Calculated properties

Q: What does r2SCAN+rVV10 give for K2Sr2Mg5Ti2Sb6TeO30 in #143?
A: The total magnetic moment per atom is 0.00 Bohr magnetons per atom.

Task: estimate the r2SCAN result for a (110) slab of RuSbAs in #31 (remark: on (110), next to Ru).
Answer: r2SCAN activation energy for dissociation of adsorbed H2 0.12 eV, energy of the H2 dissociation transition state with the r2SCAN functional -0.52 eV and adsorption energy ΔE_ads of H2 dissociated into neighboring fragments, calculated with r2SCAN -0.52 eV

Task: estimate the HSE06 result for chalcopyrite AgAlS2 in #122.
Answer: E_form -0.91 eV per atom

Task: estimate the DD-r2SCANH with spin-orbit coupling result for LiSr2BiSe in #11.
Answer: calculated bandgap 1.30 eV

Task: estimate the r2SCAN result for ScZrTe4 in P2/m.
Answer: bulk elastic modulus 23 GPa

Task: estimate the r2SCAN result for NiAg4O in #160.
Answer: mass per unit volume 9.30 g/cc, energy relative to competing phases 168 meV atom⁻¹, cohesive energy of the solid 3.38 eV per atom and electronic density of states at the Fermi level N(EF) 0.28 per eV per atom

Q: What does r2SCAN give for La2SiO3S2 in #87?
A: The elastic shear modulus is 31 GPa and the modulus of elasticity in tension is 83 GPa.

Q: What does r2SCAN give for Cu3GaAl10O18 in #1?
A: The total magnetic moment per atom is 0.00 Bohr magnetons per atom.

Q: What does r2SCAN+U give for Cs15KLi16Co7O28(CO4) in P1?
A: The volume is 16.1 Å^3/atom.

Q: What does r2SCAN give for Ti3ReAl2 in #164?
A: The E_form is -0.47 eV per atom.

Task: estimate the DD-RSH-CAM with spin-orbit coupling result for Hg8ZnTe9 in #5.
Answer: calculated bandgap 0.88 eV

Task: estimate the r2SCAN result for Mn6In2B in #225.
Answer: mass per unit volume 6.92 g/cc, energy relative to competing phases 32 meV atom⁻¹, cohesive energy of the solid 3.47 eV per atom and electronic density of states at the Fermi level N(EF) 0.37 per eV per atom

Task: estimate the r2SCAN result for La5Ti2O12 in #12 (remark: with most of the surface rearranged).
Answer: elongation of the equilibrium crystal habit 1.37, flatness of the Wulff polyhedron 1.16, proportion of the equilibrium particle surface occupied by the dominant facet type 49 %, mean surface energy of the equilibrium morphology 0.68 J/m^2, 5 nm particle formation energy -3.433 eV per atom and sphericity of the equilibrium crystal shape 0.88

Q: What does PBEsol give for a (201) slab of BaPdSi in #198?
A: The WF is 3.25 eV.

Task: estimate the r2SCAN result for ZnGaAlO4 in #74.
Answer: volume 9.9 Å^3/atom

Q: What does r2SCAN+U+rVV10 give for a (120) slab of Cu2O in #57 (remark: perhaps lowered by a distortion)?
A: The specific surface energy is 0.89 J/m^2.